Computed values

| Formula | Functional | Remark | Result |
|---|---|---|---|
| Fd-3m ZnGa2O4(111) on R-3m Tl2O(0001) | r2SCAN+rVV10 | - | work per unit area to separate the interface into two free surfaces 1.20 J/m²; shortest interfacial contact distance 2.46 Å; interface dipole barrier 0.0526 eV |
| a-Al<sub>0.5</sub>Ta<sub>0.5</sub>O<sub>1.45</sub>N<sub>0.36</sub> in contact with 4H-SiC | dielectric-dependent PBE0 | a learned potential made the glass | computed dielectric film band gap (E<sub>g</sub>) 4.77 eV |